DFT results

gaseous AuS⁺, triplet, cation of: gold monosulfide
functional: r2SCAN-D4//ωB97X-D3(BJ)
remark: the singlet is spin-contaminated, so the true gap is probably about twice this
electronic energy of the singlet relative to the triplet: 0.31 eV

gaseous InS⁺, triplet, cation of: indium monosulfide
functional: ωB97M-V//ωB97X-D3(BJ)
remark: the singlet is spin-contaminated, so the true gap is probably about twice this
electronic energy of the singlet relative to the triplet: 0.46 eV

gaseous RhS⁻, triplet, anion of: rhodium monosulfide
functional: B2GP-PLYP-D3(BJ)//ωB97X-D3(BJ)
remark: the singlet is spin-contaminated, so the true gap is probably about twice this
electronic energy of the singlet relative to the triplet: 0.13 eV

gaseous NbS⁺, triplet, cation of: niobium monosulfide
functional: r2SCAN-D4//ωB97X-D3(BJ)
remark: the singlet is spin-contaminated, so the true gap is probably about twice this
electronic energy of the singlet relative to the triplet: 0.15 eV

gaseous C2H⁺, triplet, cation of: ethynyl radical
functional: PBE0-D3(BJ)//ωB97X-D3(BJ)
remark: the singlet is spin-contaminated, so the true gap is probably about twice this
electronic energy of the singlet relative to the triplet: 0.50 eV

gaseous Nb(NH2)2⁺, triplet, cation of: diamidoniobium
functional: B2GP-PLYP-D3(BJ)//ωB97X-D3(BJ)
remark: the singlet is spin-contaminated, so the true gap is probably about twice this
electronic energy of the singlet relative to the triplet: 0.26 eV

gaseous TaCl(OEt)⁺, triplet, cation of: chloro(ethoxo)tantalum
functional: ωB97M-V//ωB97X-D3(BJ)
remark: the singlet is spin-contaminated, so the true gap is probably about twice this; a ground state's spin is unsure
electronic energy of the singlet relative to the triplet: 0.07 eV

gaseous MoMe(CO)2⁻, triplet, anion of: dicarbonyl(methyl)molybdenum
functional: B2GP-PLYP-D3(BJ)//ωB97X-D3(BJ)
remark: a ground state's spin is unsure
electronic energy of the singlet relative to the triplet: -0.19 eV

gaseous MoCl5⁻, triplet, anion of: molybdenum pentachloride
functional: ωB97M-V//ωB97X-D3(BJ)
remark: the singlet is spin-contaminated, so the true gap is probably about twice this
electronic energy of the singlet relative to the triplet: 0.36 eV